Computed values

B₂CTe, ultrathin sheet by rev-vdW-DF2 (remark: doubtful) -> work function φ 3.19 eV
SnGeSe₄ [P3̄m1, no. 164], SL with (m, n) = (1, 1) by PBE+D3(BJ) -> density of electronic states g(E) within roughly 0.4 eV on either side of the Fermi level 0.238 states/eV per atom, Voigt–Reuss–Hill shear modulus 18.19 GPa, Hill-averaged Young's modulus 46.79 GPa, c11 104.9 GPa, c12 35.52 GPa, c13 22.01 GPa